First-principles data

## InCrTe2 in P-3m1
r2SCAN+rVV10 results
bulk modulus: 42 GPa

## MgZrGaAl in Pmmm
r2SCAN meta-GGA results
bulk modulus: 92 GPa